DFT results

TlAs2O6 (space group P-31m) / r2SCAN shifted to the HSE06 gap / calculated optical absorption onset relative to E_g 0.42 eV / direct absorption edge (α = 10 μm⁻¹) 3.53 eV / optical absorption coefficient for vertical transitions at a wavelength of 589 nm 0.00 per μm / ideal solar cell efficiency η (thickness L = 0.5 μm, direct absorption) 8.6 %
orthorhombic P3 Rb2 (space group Fddd, #70) / r2SCAN+rVV10 shifted to the HSE06 gap / calculated optical absorption onset relative to E_g 0.25 eV / direct absorption edge (α = 10 μm⁻¹) 2.04 eV / ideal solar cell efficiency η (thickness L = 0.5 μm, direct absorption) 20.7 %
trigonal I6 Li1 Rb1 Te1 (space group P312, #149) / r2SCAN shifted to the HSE06 gap + SOC / calculated optical absorption onset relative to E_g 0.01 eV / direct absorption edge (α = 10 μm⁻¹) 2.25 eV / optical absorption coefficient for vertical transitions at a wavelength of 589 nm 0.00 per μm / ideal solar cell efficiency η (thickness L = 0.5 μm, direct absorption) 20.2 %
orthorhombic N1 Nb1 O2 Sr1 (space group Ima2, #46) / r2SCAN shifted to the HSE06 gap / calculated optical absorption onset relative to E_g 0.43 eV / direct absorption edge (α = 10 μm⁻¹) 3.50 eV / optical absorption coefficient for vertical transitions at a wavelength of 589 nm 0.00 per μm / ideal solar cell efficiency η (thickness L = 0.5 μm, direct absorption) 3.6 %
monoclinic Cl2 Cs3 F6 W1 (space group C2/m, #12) / r2SCAN+U shifted to the HSE06 gap / calculated optical absorption onset relative to E_g 2.96 eV / direct absorption edge (α = 10 μm⁻¹) 6.36 eV / optical absorption coefficient for vertical transitions at a wavelength of 589 nm 0.00 per μm / ideal solar cell efficiency η (thickness L = 0.5 μm, direct absorption) 0.6 %
rhombohedral ordered Zr₀.₇₅Ti₀.₂₅Se₂ (space group R3̄m, #166) / r2SCAN+rVV10 shifted to the HSE06 gap / calculated optical absorption onset relative to E_g 0.46 eV / direct absorption edge (α = 10 μm⁻¹) 1.55 eV / optical absorption coefficient for vertical transitions at a wavelength of 589 nm 46 per μm / ideal solar cell efficiency η (thickness L = 0.5 μm, direct absorption) 14.6 %
rhombohedral Cl6 Tl1 V1 (space group R3̄, #148) / r2SCAN+rVV10 shifted to the HSE06 gap / calculated optical absorption onset relative to E_g 0.14 eV / direct absorption edge (α = 10 μm⁻¹) 1.79 eV / optical absorption coefficient for vertical transitions at a wavelength of 589 nm 37 per μm / ideal solar cell efficiency η (thickness L = 0.5 μm, direct absorption) 25.0 %
defect chalcopyrite CdGa₂Te₄ / r2SCAN+rVV10 shifted to the HSE06 gap / calculated optical absorption onset relative to E_g 0.05 eV / direct absorption edge (α = 10 μm⁻¹) 2.64 eV / optical absorption coefficient for vertical transitions at a wavelength of 589 nm 1.3 per μm / ideal solar cell efficiency η (thickness L = 0.5 μm, direct absorption) 20.3 %
trigonal Br1 Cd1 Te1 Tl1 (space group P3m1, #156) / r2SCAN+rVV10 shifted to the HSE06 gap / calculated optical absorption onset relative to E_g 0.19 eV / direct absorption edge (α = 10 μm⁻¹) 2.97 eV / optical absorption coefficient for vertical transitions at a wavelength of 589 nm 0.00 per μm / ideal solar cell efficiency η (thickness L = 0.5 μm, direct absorption) 13.7 %
rhombohedral F6 K1 Na2 U1 (space group R3, #146) / r2SCAN+U shifted to the HSE06 gap / calculated optical absorption onset relative to E_g 1.38 eV / direct absorption edge (α = 10 μm⁻¹) 4.16 eV / optical absorption coefficient for vertical transitions at a wavelength of 589 nm 0.00 per μm / ideal solar cell efficiency η (thickness L = 0.5 μm, direct absorption) 4.2 %
monoclinic As1 Ca1 Se3 (space group P2₁/c, #14) / r2SCAN+rVV10 shifted to the HSE06 gap / calculated optical absorption onset relative to E_g 0.18 eV / direct absorption edge (α = 10 μm⁻¹) 2.58 eV / optical absorption coefficient for vertical transitions at a wavelength of 589 nm 0.00 per μm / ideal solar cell efficiency η (thickness L = 0.5 μm, direct absorption) 11.9 %
GdTbAg2S4 (space group Cmm2) / r2SCAN shifted to the HSE06 gap (remark: 4f levels left out) / calculated optical absorption onset relative to E_g 0.53 eV / direct absorption edge (α = 10 μm⁻¹) 3.21 eV / optical absorption coefficient for vertical transitions at a wavelength of 589 nm 0.00 per μm / ideal solar cell efficiency η (thickness L = 0.5 μm, direct absorption) 6.2 %